Simulation summary

rhombohedral tungsten disulphide, +2.4% axial strain along [1-100] at fixed cross-section by rev-vdW-DF2 -> strain energy Es 6.942 meV atom⁻¹, uniaxial stress σ (positive in tension) 5.401 GPa
KCuO [I4/mmm], -1.5% biaxial strain in the (001) plane by PBEsol -> strain energy Es 2.307 meV atom⁻¹, average in-plane stress (σxx + σyy)/2 (tensile > 0) -1.322 GPa